HSE06 hybrid DFT run on α-TeO2 (space group P41212), interstitial Cl (remark: this charge state isn't settled) finished: Cl–O nearest-neighbour bond length for charge +3 = 1.65 Å